formula	space group	case	functional	remark	largest shift of a host atom [Å]
orthorhombic IrZr₃N	Cmcm, orthorhombic	V_{Zr}[0] (14-fold site), supercell of 30 atoms	r2SCAN	-	0.157
TaAs2	C2/m	neutral O interstitial, 36-atom cell	r2SCAN	-	0.521
cubic CoIrHfSc	F4̄3m, cubic	Heᵢ[0], supercell of 32 atoms	r2SCAN	-	0.477
YH2Cl	P6/mmm	neutral Y interstitial, 32-atom cell	r2SCAN	-	0.535
hexagonal Al₆Pt₄Ba	P6̄m2, hexagonal	Alᵢ[0], supercell of 33 atoms	r2SCAN	doubtful: a label or description may not fit the structure that was computed	2.140
orthorhombic PdMg₂Sr	Cmcm, orthorhombic	Hᵢ[0], supercell of 32 atoms	r2SCAN	-	0.098
monoclinic W₂InCuO₈	P2, monoclinic	Wᵢ[0], supercell of 24 atoms	HSE06	-	1.901
cubic Pd₃YSe₄	Pm3̄n, cubic	Oᵢ[0], supercell of 32 atoms	r2SCAN	-	0.054
monoclinic W₃NbSe₆Te₂	Pm, monoclinic	Liᵢ[0], supercell of 24 atoms	r2SCAN+rVV10	doubtful: the cells may differ in a second way, such as a distortion that only some of them made, so their differences needn't come from the stated change	1.053
K2Ag2ZrTe4	C2	neutral K vacancy, 36-atom cell	r2SCAN	-	0.209
BaCu2P2	P4/nmm	neutral H interstitial, 30-atom cell	r2SCAN	-	0.362
triclinic CuMn₂As₂O₈	P1̄, triclinic	Hᵢ[0], supercell of 26 atoms	r2SCAN	-	0.290
tetragonal Al₄Au₃Sr₂Sb	P4̄m2, tetragonal	Hᵢ[0], supercell of 30 atoms	PBEsol	-	0.113
tetragonal Cr₂La₂CSi₂	I4/mmm, tetragonal	V_{La}[0], supercell of 35 atoms	r2SCAN	-	0.080
monoclinic InSeS	P2₁/c, monoclinic	V_{Se}[0], supercell of 24 atoms	r2SCAN	-	0.685
monoclinic Al₂GaP₂As	Cm, monoclinic	Gaᵢ[0], supercell of 36 atoms	r2SCAN	-	0.270
BaZnCr2O8	R-3	neutral O vacancy (2-fold site), 36-atom cell	HSE06	-	2.547
monoclinic GaIn₃Cu₄O₈	P2/m, monoclinic	Inᵢ[0], supercell of 32 atoms	r2SCAN	-	0.659
rhombohedral NiSc₇I₁₂	R3̄, rhombohedral	V_{Sc}[0] (10-fold site), supercell of 40 atoms	r2SCAN	-	0.195
monoclinic InPd₂	C2/m, monoclinic	Bᵢ[0], supercell of 36 atoms	r2SCAN	-	0.289
Ca2AgZn3Sn4	P-4m2	neutral Sn vacancy (site 1 of 3), 30-atom cell	r2SCAN	-	2.712
Ti3HfCN3	Amm2	neutral C interstitial, 32-atom cell	r2SCAN	-	0.878
tetragonal SnHfO₄	P4̄2₁m, tetragonal	Hᵢ[0], supercell of 24 atoms	r2SCAN	-	0.333
orthorhombic Pd₁₃Pt₃	Amm2, orthorhombic	Heᵢ[0], supercell of 32 atoms	r2SCAN	-	0.169
trigonal ZrHfSSe₃	P3m1, trigonal	Oᵢ[0], supercell of 48 atoms	r2SCAN+D3(BJ)	-	0.956
rhombohedral Nb₃HfCa₄N₈	R3̄m, rhombohedral	Cᵢ[0], supercell of 32 atoms	r2SCAN	-	0.557
orthorhombic GaIn₂Sc₂N₅	Immm, orthorhombic	Fᵢ[0], supercell of 30 atoms	r2SCAN	-	1.911
tetragonal Sr₂Cs₂AsSb	P4mm, tetragonal	Srᵢ[0], supercell of 24 atoms	r2SCAN	-	2.412
cubic Y₄AsSe₃	Pm3̄m, cubic	Yᵢ[0], supercell of 32 atoms	r2SCAN	-	0.879
orthorhombic UBC	Cmcm, orthorhombic	Bᵢ[0], supercell of 24 atoms	r2SCAN	-	0.297
tetragonal La₂MgCa	P4mm, tetragonal	Oᵢ[0], supercell of 32 atoms	r2SCAN	-	0.344
orthorhombic AlIn₃N₂P₂	Pmm2, orthorhombic	P_{Al}[0], supercell of 32 atoms	r2SCAN	-	0.707